First-principles data

Formula, Symmetry, Case, Theory, Mean atomic volume [Å^3/atom]
B₂Br₃I₃, #6, at 2 GPa, HSE06+D3, 31.0